{"compound": "CH2CH(CH2)O* → CH2CHCH2* + O* on Ir(111)", "method": "rev-vdW-DF2", "remark": "not checked against measurements", "reaction energy (each species adsorbed separately) [eV]": -0.39}
{"compound": "hydroxylated (-111) face of monoclinic-phase HfO2 with singly coordinated OH at 2.3 nm⁻² and bridging OH at 2.3 nm⁻²", "system": "band of the bend of OH bonded to two Hf (the 2nd highest in wavenumber of 4 such; one mode per cell) at the reacting site after the step O-H* + SiMe3(NMe2) → O-SiMe3* + HNMe2, cell covering 1.3 square nanometres", "method": "PBEsol", "remark": "not checked against measurements; the product may have lower forms; rough, from few k-points", "infrared intensity (per cell, summed over both in-plane directions) [km/mol]": 120}
{"compound": "clean (110) facet of W", "system": "reaction C4H11OSi* + H2O → SiMe3(OMe) + OH* at a full inhibitor layer of methoxytrimethylsilane (bound by SiMe3(OMe) → SiC4H11O* + ½ H2; 2.7 per nm²), cell footprint 1.48 nm²", "method": "r2SCAN+rVV10", "remark": "some of the layer's molecules broke further as it was packed", "Bader charge of the reacting C atom at the transition state [e]": -1.24, "Bader charge of the reacting H atom at the transition state [e]": 0.49}
{"compound": "amorphous Al2O3 with 7.2 OH per nm²", "system": "reaction O-[C3H9Si]* + MoO2Br2 → O-MoO2Br* + [C3H9Si]Br at a full inhibitor layer of (dimethylamino)trimethylsilane (bound by SiMe3(NMe2) + H* → SiC3H9* + C2H7N; 2.7 per nm²), less one molecule per cell,, 1.11 nm² cell, gas at 10 Pa", "method": "transition-state theory on ωB97M-V//r2SCAN+rVV10", "remark": "not checked against measurements; one patch of a glass that a learned potential made; the slab has a lower form; with estimated vibrations", "log10 of the net rate per site in s⁻¹, ignoring competing reactions (250 °C)": -1.7, "log10 of the net rate per site in s⁻¹, ignoring competing reactions (400 °C)": -1.0, "log10 of the net rate per site in s⁻¹, ignoring competing reactions (550 °C)": -0.8}
{"compound": "diamond cubic Si", "space_group": "Fd-3m, No. 227", "system": "S_Si, net charge +2 e", "method": "PBEsol", "remark": "from a small supercell, whose images affect the defect strongly", "distance from S to Si (the 4 nearest Si) [Å]": 2.42, "stretching force constant between S and Si (the 4 nearest Si) [eV/Å²]": 1.7}
{"compound": "the gas-phase reaction Mg(hfac)2 → Mg(hfac) + hfac", "system": "hfac: hexafluoroacetylacetonato", "method": "a collision-limit estimate on r2SCAN-D4//PBE0-D3(BJ)", "remark": "not checked against measurements", "log10 of an upper bound on the high-pressure rate constant in s⁻¹ (200 °C)": -38.1, "log10 of an upper bound on the high-pressure rate constant in s⁻¹ (300 °C)": -27.6, "log10 of an upper bound on the high-pressure rate constant in s⁻¹ (400 °C)": -20.2}
{"compound": "amorphous Ga-Zn oxide (Ga:Zn = 1:2)", "system": "Ga atom (neighbours O at 1.85, 1.86, 1.86 and 1.90 Å; nearest metal Ga at 2.93 Å; 2.84 Å from the defect) at interstitial H (charge +1; as a hydroxyl; nearest metals Zn at 2.5 Å, Zn at 2.7 Å, Zn at 2.8 Å, Ga at 2.8 Å and Ga at 3.1 Å)", "method": "r2SCAN", "remark": "not checked against measurements; a learned potential made the glass; includes a lasting rearrangement of the glass; without the cell's charged background, about 0.2 eV higher per unit of positive charge; with the core hole its sign may differ", "initial-state Ga 1s binding-energy shift (relative to its element's mean in the defect-free film) [eV]": -0.05, "initial-state Ga 1s binding-energy shift (relative to the same atom without the defect) [eV]": 0.30}
{"compound": "dissociative electron ionisation of isolated HfF2(OH) (products: HfF2, OH⁺, 2 e⁻)", "method": "CCSD(T)//ωB97X-D3(BJ)", "remark": "not checked against measurements; the spin-orbit correction may lower a closed shell slightly too much", "thermochemical threshold energy at 0 K [eV]": 18.33}